According to one-shot HSE06 on r2SCAN+rVV10 orbitals and geometries, a free-standing (001) slab of polar orthorhombic (Pca21) ZrO<sub>2</sub> with 8 cation layers (c-axis polarization, 1×2 surface periodicity, positive face gaining and negative face losing 1 O²⁻ per 53 Å²) (remark: not checked against measurements; rough, as the bare film leaves this phase) has an energy change from the bare film (per pair of charges put on the faces, negative if favorable) of 2.825 eV. At the PBEsol on r2SCAN+rVV10 geometries level, a free-standing (011) slab of polar orthorhombic (Pca21) Hf<sub>0.5</sub>Zr<sub>0.5</sub>O<sub>2</sub> with 8 cation layers (polar along c, Hf and Zr ordered in alternate layers, after adsorption of 5 H<sub>2</sub>O on each face of the 37 Å² cell) (remark: the same calculation in r2SCAN+rVV10 missed its lab check; includes the effect of the field from its faces' net charge; rough, as the bare film leaves this phase) shows an energy change from the bare film (per H2O taken up, negative if favorable) of -0.949 eV. At the LDA on r2SCAN+rVV10 geometries level, a free-standing (001) slab of polar orthorhombic (Pca21) HfO<sub>2</sub> with 6 cation layers ([001] polar axis, two-sided HCl adsorption, 1 per side per 26 Å² cell, sides defined by the as-cut polarization) (remark: not checked against measurements; the film left that phase as it relaxed, and what it became depends on the search; rough, as the bare film leaves this phase) shows an energy change from the bare film (per HCl taken up, negative if favorable) of -2.425 eV.